According to SevenNet-l3i5+D3(BJ) (machine-learned potential), GaIn4P2As3 [Imm2] (+3% biaxial strain in the (001) plane, other dimensions held) (remark: without LO-TO splitting) has a highest Γ-point phonon frequency of 319 cm^-1.